Calculations on Zn3AuGaS5 in P1, triclinic with HSE yield a theoretical least direct gap of 2.72 eV and a theoretical band gap with spin-orbit coupling of 2.66 eV.